DFT results

## cubic Cs3RbO2 (Pn-3m)
LDA results
remark: doubtful: it includes the strain energy of another functional's geometry
energy of mixing from Rb2O and Cs2O in the Fm-3m structure: 7.488 meV/atom